Calculated properties

## In₄BiTe₂ in No. 141, (321)-oriented surface
r2SCAN+rVV10 results
surface energy γ: 0.38 J/m^2

## α-germanium nitride
hybrid DFT (HSE06) results
computed Eg: 3.83 eV

## In₅Sn₂Bi₅ in No. 12, (111)-oriented surface
r2SCAN+rVV10 results
surface energy γ: 0.48 J/m^2

## Nb2IrS7 in C2/m
r2SCAN+D4 results
magnetization M: 0.00 μB/atom

## Gd3RuO7 in Cmc21
DFT (r2SCAN) results
rigidity modulus: 74 GPa
modulus of elasticity: 188 GPa

## Sr₂GaIrO₆ in No. 12
DFT (r2SCAN) results
first-stage gravimetric O₂ release capacity: 1.0 %

## B3 aluminum phosphide, Al-site Co (Co(Al))
the study of a defect (r2SCAN, along one configuration coordinate) results
defect luminescence FWHM at room temperature: 0.30 eV
Huang-Rhys factor of the defect: 5.5

## InB₃O₆ in No. 146
DFT (r2SCAN) results
magnetization M: 0.00 μB/atom